Calculated properties

Within rev-vdW-DF2//r²SCAN+rVV10, the etch step SOCl2(g) → Cl (on 1 Mg) + SOCl (on 2 Mg and 1 O) (SOCl2 breaking its S-Cl bond) on bare MgO(100) (1.41 nm² cell) (remark: not checked against measurements) is found to have a ΔE_ads prior to reaction (< 0 when bound) of -0.67 eV and a ΔE (separated reactants → product) of -1.16 eV.
Within ωB97M-V//ωB97X-D3(BJ), gaseous MoCp2(OMe)2⁻ (rearranged, anion of: bis(cyclopentadienyl)dimethoxomolybdenum) (remark: a ground state's spin is unsure) is found to have a lowest-energy spin multiplicity of 4.
Within harmonic transition-state theory on RPBE//rev-vdW-DF2, the transfer of one hydrogen atom from adsorbed Mo(NH)(CO)2 to the Mo/N-terminated β-Mo2N(001) surface to leave adsorbed MoN(CO)2 is found to have a log10 of the forward rate constant in s⁻¹ at 200 °C of 4.1, a log10 of the forward rate constant in s⁻¹ at 300 °C of 5.7, a log10 of the forward rate constant in s⁻¹ at 400 °C of 6.8 and a lg(k_rev/s⁻¹) at 300 °C, site-normalised, unit coverages of 5.1.
Within r2SCAN meta-GGA, a nitrogen-for-silicon substitution in zinc blende SiGe (No. 216) (ordered alloy, lowest-energy configuration for each charge state) (remark: not checked against measurements) is found to have a (+1/0) CTL above the VBM of 0.21 eV, a pressure dependence of the (+1/0) level above EV, d(ET − EV)/dP of 2 meV/GPa and a ∂(E_CBM − ε(+1/0))/∂P of -20 meV/GPa.
AlMe2(OiPr) adsorbed on bare InP(110) (intact molecule, surface coverage 0.68 nm^-2) was studied in RPBE-D3//r²SCAN+rVV10 (remark: the same calculation in r2SCAN+rVV10 missed its lab check; counts from the monomer, though the vapour can be largely dimers), where its adsorption energy E_ads (negative = exothermic) equals -1.53 eV.
Within harmonic transition-state theory on rev-vdW-DF2, *Al(CH3)F2 → *Al(CH3)F + *F over Mo(110) (remark: this method missed its lab check on barriers) is found to have a log10 of the forward rate constant in s⁻¹ at 200 °C of 7.2, a log10 of the forward rate constant in s⁻¹ at 300 °C of 8.2, a log10 of the forward rate constant in s⁻¹ at 400 °C of 9.0, a lg(k_rev/s⁻¹) at 300 °C, site-normalised, unit coverages of 11.8 and a log10 of the reactive uptake coefficient per gas-surface collision at T = 300 °C of 0.0.
Within r2SCAN meta-GGA, interstitial As at the Σ13 (510)[001] symmetric tilt grain boundary in diamond-cubic Si (most stable interstitial site, charge 0, one solute atom per 1.51 nm²) (remark: not checked against measurements) is found to have a solute trapping energy relative to an interstitial site in bulk Si, negative if trapped of -2.24 eV.
An oxygen monovacancy complexed with a nitrogen-for-oxygen substitution in monoclinic indium gallium zinc oxide (No. 10) (ordered cation distribution, stable (not metastable) configuration for each charge state) was studied in DD-r²SCAN (remark: the pair may not be bound; the supercell may bias an open shell's anisotropy; not checked against measurements), where its lowest principal value of the elastic dipole tensor for q = +2, EF = E_VBM (positive = expansive) equals 2.7 eV, its median eigenvalue of Pij for q = +2 and EF = Ev (positive = lattice expansion) equals 5.4 eV and its most positive principal value of the elastic dipole tensor for charge state +2, Fermi level pinned at the VBM (positive for an expansive defect) equals 11.2 eV.
Within ωB97M-V//ωB97X-D3(BJ), the gas-phase dissociative ionization e⁻ + SOF4 → SF4⁺ + O + 2 e⁻ (remark: not checked against measurements) is found to have a thermodynamic energy threshold E_thr at 0 K of 15.32 eV.
Within r²SCAN+rVV10, tetragonal (P42/nmc) HfO2 doped with 6.25 at.% Ti (cation basis) (epitaxial constraint: polar phase (111), biaxial strain +1%, orientation of lowest energy for this phase, 1 SQS, Hf30Ti2O64) (remark: the tetragonal cell is distorted, and is tetragonal only on average) is found to have an effective coordination of Ti atoms of 4.9, an average bond distance of Ti to its bonded neighbors of 1.926 Å, an effective coordination of Hf atoms of 6.4, an average bond distance of Hf to its bonded neighbors of 2.121 Å, an effective coordination of O atoms of 3.2 and an average bond distance of O to its bonded neighbors of 2.107 Å.
H interstitial in 1:1:2 (In:Ga:Zn) amorphous In-Ga-Zn oxide (Zn–H–Zn bridge in charge state -1, bonds of 1.64 and 1.68 Å, min. H···O separation 2.53 Å) was studied in r2SCAN meta-GGA (remark: a learned potential made the glass; this method's wavenumbers just missed their lab check), where its highest harmonic wavenumber of H equals 1719 cm^-1 and its net atomic charge of H from Bader analysis equals -0.45 e.
Within scalar-relativistic r²SCAN, a two-atom system of uncharged Hg and Pb in free space (lowest state found, positive when the dipole vector (− to +) points toward Pb) is found to have an electric dipole moment μ(r = 0.45 Å) of 0.58 D, an electric dipole moment μ(r = 0.5 Å) of 0.47 D, an electric dipole moment μ(r = 0.6 Å) of 0.99 D, an electric dipole moment μ(r = 0.7 Å) of 0.98 D, an electric dipole moment μ(r = 0.8 Å) of 1.09 D and an electric dipole moment μ(r = 0.9 Å) of 1.21 D.
Within r²SCAN ΔSCF on r²SCAN+rVV10 geometries, a C atom (in C2H10HfN3; bonded to 3 H and N; one of 2 alike) of the adsorbed product of the step N-Hf(NH2)(NMe2)2* + NH3 → N-Hf(NH2)2(NMe2)* + HNMe2 (earlier: Hf(NMe2)4 binds at N-H and loses NMe2 as HNMe2, then NH3 replaces the grafted group's NMe2 with NH2, releasing HNMe2) on β-Si3N4(0001) with 6.0 NH2 and 6.0 NH per nm² (coverage 0.67 per nm²) (remark: not checked against measurements; the product may have lower forms) is found to have a C 1s BE shift from C attached to 3 H and one N in TDMAHf vapor of -1.85 eV, an initial-state contribution to the C 1s core-level shift relative to C bonded to 3 H and N in gas-phase Hf(NMe2)4 of -0.99 eV and a screening component of ΔEB(C 1s) vs. C bound to 3 H and N in TDMAH vapor of -0.86 eV.
Within rev-vdW-DF2, H2S adsorbed on the clean Ir(111) surface (intact molecule, surface coverage 0.98 nm^-2) (remark: at best metastable, as a reacted form is lower in r2SCAN+rVV10) is found to have a shortest S_ads–Ir_surf bond distance of 2.34 Å.
CH3CH(CH3)NC(CH3)N adsorbed on Al-terminated θ-CuAl2(001) was studied in rev-vdW-DF2 (remark: this method missed its lab check), where its formation energy taking CH4(g), NH3(g) and H2(g) as reference states equals 2.48 eV.
An O atom (bonded to 2 In and 1 Ga at 1.83 to 2.24 Å) in amorphous indium gallium oxide with an atomic In:Ga ratio of 1:1 (defect-free, melt-quenched sample 4) was studied in LAK on r²SCAN geometries (remark: such values missed their lab check; a learned potential made the glass), where its C_Q (e²qQ/h) of ¹⁷O equals 3.47 MHz.
Within B2GP-PLYP-D3(BJ)//ωB97X-D3(BJ), the gas-phase dissociation GaH2(SMe) → GaH2 + SMe (remark: not checked against measurements) is found to have a bond cleavage energy at 0 K of 3.56 eV.
Within r2SCAN meta-GGA, polar orthorhombic (Pca21) HfO2 with Lu on 12.5% of the cation sites and Ta on 12.5% of the cation sites (stress-free, one quasi-random Hf24Lu4Ta4O64 cell, single domain, axis 1 the long one and 3 along the polarization as counted from fluorite) (remark: not checked against measurements) is found to have a piezoelectric modulus e33 of -1.32 C m⁻², a piezoelectric modulus e31 of -2.10 C m⁻², a piezoelectric modulus e32 of -1.51 C m⁻², a piezoelectric modulus e15 of -0.34 C m⁻² and a piezoelectric modulus e24 of 0.67 C m⁻².
Ru(PF2)2(PF3)2* → Ru(PF2)2(PF3)* + PF3* on Ru(0001) was studied in harmonic transition-state theory on optB88-vdW//rev-vdW-DF2 (remark: the same calculation in rev-vdW-DF2 missed its lab check on barriers), where its log10 of the forward rate constant in s⁻¹ at 200 °C equals 5.4, its log10 of the forward rate constant in s⁻¹ at 300 °C equals 6.6 and its log10 of the forward rate constant in s⁻¹ at 400 °C equals 7.5.
the gas-phase reaction C2H2 → CHC + H was studied in a collision-limit estimate on CCSD(T)//PBE0-D3(BJ) with Lindemann falloff (remark: not checked against measurements), where its upper-limit log10 k (k in s⁻¹) at 300 °C with 100 Pa of N2 as bath gas equals -37.2.
Within ωB97M-V//ωB97X-D3(BJ), gaseous CBr (name: bromomethylidyne radical) is found to have a C 2p weight in the excess-electron MO of the relaxed anion of 85 %, a Br 4p weight in the excess-electron MO of the relaxed anion of 13 % and an RMS orbital radius of the additional electron in the relaxed negative ion of 1.5 Å.
Within rev-vdW-DF2, the Si-terminated IrSi(011) slab with Mo substituted at one Si site 2.7 Å below the surface (c > a > b cell setting) (remark: a whole plane shifted sideways, so it may depend on the slab's size) is found to have a Δz of Mo from the topmost clean-surface atoms (positive outward) of -2.42 Å, an off-site relaxation distance of molybdenum of 0.26 Å, a d_min(Mo–Ir) of 2.40 Å, a d_min(Mo–Si) of 2.88 Å, a QTAIM charge of Mo of 1.11 e and a maximum relaxation distance of any host atom of 0.47 Å.
Within HSE06 hybrid DFT, a gallium-for-silicon substitution complexed with a carbon-for-oxygen substitution in α-quartz silicon(IV) oxide (No. 154) (charge -1, spin 1, about C1 symmetry, nucleus: Ga with 3 O at 1.81 to 1.82 Å and 1 C at 1.89 Å, part of the defect, 1.89 Å from the atom with the most spin) (remark: the isotropic part lacks core polarization) is found to have a ⁶⁹Ga isotropic hyperfine coupling of -91.2 MHz and a b(⁶⁹Ga) (axial hf term, A∥ = a + 2b) of -4.75 MHz.
Within PBEsol on r²SCAN geometries, a single Ga impurity atom in fluorosilicate glass (FSG) (SiOF) with 7% F (q = +1 e, Fermi level in mid-gap, arithmetic mean over the global-minimum sites of the cells) (remark: not checked against measurements; the glass is a bond-switching model) is found to have an E_sol vs. bulk Ga of 0.97 eV and a solution energy referenced to the isolated Ga atom of -2.09 eV.
Within r²SCAN on r²SCAN+rVV10 geometries, the reaction Si-O + HCl → Si-Cl + H-O of one molecule with one Si-O bond in amorphous SiO2 with one OH group to six Si (modelled as Si36O75H6) (at the bond with the lowest transition state found) (remark: barely checked against measurements; the glass is a bond-switching model; probably about 0.2 eV too low, to judge by coupled cluster on molecules; a higher saddle may lie on the way) is found to have a ΔE‡ relative to the molecule's lowest minimum beside the bond of 1.08 eV.
Within PBEsol ΔSCF on r²SCAN+rVV10 geometries, a surface Al atom (bonded to 3 O, and to I of the adsorbate; 0.5 Å above the adsorbate-free surface's top heavy atom) beside reacted TiI4 (split into I3Ti (on Al and O) and I (on Al)) on bare α-Al2O3(0001) (coverage 0.73 per nm²) (remark: its lab check passed, but had no case like this; other products may be lower) is found to have an Al 2p3/2 chemical shift referenced to the substrate's own Al 2p3/2 line of -0.80 eV.
the aqueous conversion of [Ru(NO3)(OH)(H2O)4] (octahedral, singlet, ligand bound by 1 O) to [Ru(NO3)(OH)(H2O)3] (octahedral, singlet, ligand bound by 2 O) (balanced by liquid water; ligand, in any protonation state: nitrate) was studied in ωB97M-V/SMD//B3LYP-D4 with no outer waters (remark: not checked against measurements), where its standard Gibbs energy change at 25 °C equals 5.5 kJ mol⁻¹.
tetragonal dizirconium silicide (No. 140) was studied in HSE06 hybrid DFT (remark: not checked against measurements), where its ballistic-limit conductance per cross-sectional area, current crossing the (001) plane equals 0.510 ×10¹⁵ S/m², its ballistic-limit conductance per cross-sectional area, current crossing the (100) plane equals 0.270 ×10¹⁵ S/m², its ballistic-limit conductance per cross-sectional area, current crossing the (110) plane equals 0.270 ×10¹⁵ S/m², its ballistic-limit conductance per cross-sectional area, current crossing the (101) plane equals 0.444 ×10¹⁵ S/m², its ballistic-limit conductance per cross-sectional area, current crossing the (111) plane equals 0.405 ×10¹⁵ S/m² and its average Sharvin conductance per unit area over all plane orientations equals 0.370 ×10¹⁵ S/m².
vanadium- and nitrogen-doped tetragonal HfO2 (space group P42/nmc) with V on 6.25% of the cation sites and N on 3.12% of the anion sites (unstressed, disorder represented by a single Hf30V2O62N2 quasirandom cell) was studied in r²SCAN+rVV10 (remark: not checked against measurements; the tetragonal cell is distorted, and is tetragonal only on average), where its orientationally averaged ε∞ equals 4.97.
An O atom (bonded to 2 In and 1 Ga; 2.69 Å from the defect) at an O vacancy (charge +2; the missing O was bonded to 2 In, 1 Ga and 1 Zn; nearest metals Zn at 2.5 Å, In at 2.8 Å, Ga at 2.8 Å, In at 3.3 Å and In at 3.5 Å) in amorphous In-Ga-Zn oxide (In:Ga:Zn = 3:2:1) was studied in LAK on r²SCAN geometries (remark: such values missed their lab check; a learned potential made the glass; includes a lasting rearrangement of the glass; the sign means little, as η is near 1), where its C_Q (e²qQ/h) of ¹⁷O equals -2.44 MHz.
A carbon-for-oxygen substitution in monoclinic hafnium zirconate (No. 7) (C1-symmetry defect of charge -2 at a 4-fold coordinated oxygen site, polar orthorhombic structure with alternating (001) layers of hafnium and zirconium) was studied in HSE06 at r²SCAN's lattice, where its interatomic distance d_C–Hf from the defect C, averaged over 2 adjacent Hf atoms equals 2.112 Å.
Within rev-vdW-DF2//r²SCAN+rVV10, the reaction Hf(MeCp)2Me(OMe) → Hf(MeCp)2(OMe)* + Me* (Hf(MeCp)2Me(OMe) = methoxo(methyl)bis(methylcyclopentadienyl)hafnium) at a full inhibitor layer of (dimethylamino)trimethylsilane (bound by SiMe3(NMe2) → SiC5H14N* + ½ H2; 2.0 per nm²), less one molecule per cell, on pristine W(110) (slab cell with a surface area of 1.48 nm²) (remark: not checked against measurements; from a constrained structure, not a true saddle) is found to have an ETS relative to the separated reactants of -1.31 eV, a barrier height measured from the adsorbed state of 0.30 eV and a shift of the transition-state energy by the inhibitor, inhibited less uninhibited surface, each at its best site of 1.23 eV.